Computed values

1. Ba8 Si2 Te7 (No. 13): hybrid DFT (HSE06) computed band gap 1.5 eV
2. Pb2InTe2Br (Cmcm), (041) surface: r2SCAN+rVV10 surface energy 0.3 J/m2
3. B13 C4 N13 (No. 9): hybrid DFT (HSE06) computed band gap 1.8 eV
4. stannite CuZn2InS4 (I-42m): hybrid DFT (HSE06) computed band gap 2.1 eV